Task: estimate the PBEsol result for Tl3SbTe3 (R3m) (under +2.25% shear between [0001] and [11-20]) (remark: doubtful).
Answer: shortest distance from Tl to its first shell of neighbours 3.280 Å and longest distance from Tl to its first shell of neighbours 3.315 Å